Computed values

Q: What does r²SCAN+rVV10 give for the etch step *InF2 + *O + HF(g) + HF(g) → *InF2-F + *O-H + HF(g) (HF splitting its H-F bond over InF2 and O, with a second HF as the proton's relay) on fluorinated bixbyite In2O3(111), with 3.4 bridging F per nm² (1.78 nm² cell)?
A: The length of the newly formed In–F bond in the product is 2.02 angstrom and the length of the newly formed O–H bond in the product is 1.00 angstrom.